Compound & Space group & Theory & Bulk modulus B0 [GPa] \\
\hline
TaMoGe2Si2 & Amm2 & SevenNet-l3i5 (machine-learned potential) & 173 \\
orthorhombic Ag2CuPt & Cmmm & DFT-PBEsol & 166 \\
PbCd3Se3S & Cm & DFT-PBEsol & 41 \\
La2ZrScGe2 & Immm & DFT-PBEsol & 66 \\
trigonal Al3Cu2 & P-3m1 & DFT-PBEsol & 112 \\
monoclinic CdGaLiTe3 & Cm & DFT-PBEsol & 32 \\
monoclinic BaHfO6PbZr & Cm & MACE-MPA-0+D3(BJ) (machine-learned potential) & 142 \\
tetragonal Cu2GaPd & P4/mmm & hybrid DFT (HSE06) & 142 \\
monoclinic LaSe8Y3 & Cm & PET-OMAD-S+D3(BJ) (machine-learned potential) & 59 \\
Pt3Se2S6 & P1 & MACE-MPA-0 (machine-learned potential) & 67 \\
NaAlSnTe2Se2 & C2 & DFT-PBEsol & 17 \\
trigonal ordered Hf0.5Zr0.5STe & P-3m1 & DFT (LDA) & 41 \\
orthorhombic Al2BaMgSi & Imm2 & PET-MAD-S 1.6 (machine-learned potential) & 53 \\
Cd2MgSeTe2 & Imm2 & DFT-PBEsol & 42 \\
orthorhombic Fe3Hf2Ru3Si3Zr & Imm2 & MACE-MPA-0 (machine-learned potential) & 204 \\
monoclinic AgAu4Ba2MgZn4 & C2/m & PET-OMat-S (machine-learned potential) & 55 \\